DFT results

At the r2SCAN level, BaSrZrTiO6 (P4mm) shows an atomic volume of 13.5 Å3/atom. According to r2SCAN, Au7PtTi (Imm2, no. 44) has an atomic volume of 17.2 Å3/atom. According to MACE-MPA-0 (machine-learned potential), ZnCuPdSr (R3m, no. 160) has an atomic volume of 22.0 Å3/atom. At the r2SCAN level, LaNaK2F6 (I4/m, no. 87) shows an atomic volume of 17.5 Å3/atom. At the MACE-MPA-0 (machine-learned potential) level, SrIr2In9 (P6/mmm) shows an atomic volume of 24.9 Å3/atom. At the HSE06 level, Sc4SbTe4 (C2/m, no. 12) (uniaxially strained by +2% along [001]) shows an atomic volume of 28.0 Å3/atom. According to r2SCAN, Cu2MgSiSSe3 (Cm, no. 8) has an atomic volume of 21.0 Å3/atom. According to vdW-DF-cx, CdBa2B2O6 (R-3m, no. 166) has an atomic volume of 13.4 Å3/atom. At the BEEF-vdW level, Pd3Ni4 (I4/mmm, no. 139) shows an atomic volume of 13.2 Å3/atom. According to SevenNet-0 (machine-learned potential), Al5Mn2Hf (I4/mmm, no. 139) has an atomic volume of 15.2 Å3/atom. At the PBEsol level, In4LiY5 (P4/mmm, no. 123) (uniaxially strained by +2.4% along [100]) shows an atomic volume of 25.2 Å3/atom. According to r2SCAN, Ca8Mg6AlCd (Cmmm) has an atomic volume of 29.9 Å3/atom.